DFT results

With rev-vdW-DF2//r2SCAN+rVV10, we obtain for the reaction HF(g) → HF(surface, split or whole) on rearranged fluorinated wurtzite ZnO(10-10) with surface F, after HF adsorption to a coverage of 4.5 nm⁻² (surface unit cell of 1.34 nm²) (remark: not checked against measurements; a rebuilt layer, which a real surface needn't reach) a mean reaction energy between zero coverage and this coverage of -0.82 eV and an average ΔE of reaction over the coverage range from 3.0 per nm² to the present coverage of -1.19 eV.